First-principles data

At the MACE-MPA-0 (machine-learned potential) level, Lu4TiO4Se4 [C2/m] shows a shear modulus (Hill average) of 44.51 GPa and a Young's modulus (Hill average) of 112.7 GPa.

According to GGA-PBEsol, Ta3Cr3N4 [P4mm] (remark: doubtful) has an energy of formation of -0.87 eV per atom.

At the r2SCAN+rVV10 level, AlBN2 [Cm, No. 8] (+1% biaxial strain in the (001) plane, other dimensions held) shows a calculated smallest direct gap of 3.270 eV.

At the r²SCAN level, W2Mo3 [C2/m, No. 12] (+1% uniaxial strain along [001]) shows a volume of 15.9 Å³ per atom.

According to GGA-PBE, GaC [P63/mmc] (remark: doubtful; without LO-TO splitting) has a top optical phonon of 573 cm⁻¹.

At the LDA level, GaAl3As4 [Cm, No. 8] (+3% shear strain between [001] and [010]) (remark: without LO-TO splitting) shows a top optical phonon of 380 cm⁻¹.

According to GGA-PBE, ScNi6AsP3 [P-6m2, No. 187] (+2.4% uniaxial strain along [0001]) has a calculated band gap of 0.00 eV.

At the r²SCAN level, delafossite ScCuO2 [R-3m] (at 6 GPa) (remark: doubtful) shows a hole mass (harmonic mean over directions) of 0.931 m_e.

According to SevenNet-l3i5 (machine-learned potential), Ba2ZrTiO6 [P4/mmm, No. 123] (+0.8% uniaxial strain along [110]) has an energy relative to the unstrained cell of 0.654 meV/atom and a uniaxial stress, positive in tension of 1.826 GPa.

At the r²SCAN level, a sheet of PbO shows an ionization potential of 4.74 eV.

At the GGA-PBEsol level, SnSiC2 [P3m1, No. 156] (-1.5% biaxial strain in the (0001) plane) (remark: without LO-TO splitting) shows a top optical phonon of 809 cm⁻¹.

According to WC, a 2D sheet of Bi2Te2Se (+1.6% biaxial strain in its plane) has a mean electron mass of 0.08 electron masses.